Calculated properties

Experimentally, MgTe (P63mc) has a formation enthalpy of -1.08 eV/atom (wurtzite (B4), 298 K).
Q: What does RPBE give for wurtzite MgTe in P63mc?
A: The heat of formation is -0.90 eV/atom.

Experimentally, B4C (R-3m) has a longitudinal speed of sound of 13.78 km/s (ceramic, hot pressed, 0.8% voids), a transverse speed of sound of 8.75 km/s (ceramic, hot pressed, 97% purity, 99% dense, average of seven samples, ultrasonic pulse-echo) and a Debye temperature of 1300 K (rhombohedral).
Q: What does vdW-DF3-opt2 give for rhombohedral B4C in R-3m?
A: The longitudinal acoustic velocity (vL) is 13.6 km/s, the shear sound velocity is 8.38 km/s and the ΘD is 1409 K.